According to r²SCAN+U+rVV10, AgV₂Cl₈ (C2/m, No. 12) has a mean atomic volume of 26.9 Å³/atom.